When a neutral As-on-Fe antisite (As_Fe) in strontium iron rhodium arsenide (SrFeRhAs2) (I-4m2, #119) (supercell size: 25 atoms) is calculated with MS-B86bl, the D(E) averaged from about 0.4 eV below to about 0.4 eV above EF is 0.522 states/eV per atom.
When magnesium sulfide (MgS) (P42/mnm, #136) is calculated with HSE06, the length of lattice vector a is 6.829 angstrom, the lattice constant c is 4.055 angstrom, the ρ_calc is 1.980 g/cc, the average nearest-neighbor distance is 2.431 angstrom and the minimum interatomic distance is 2.431 angstrom. In experiments on MgS (cubic, Fm-3m), the density is 2.68 g/cm³ (298 K).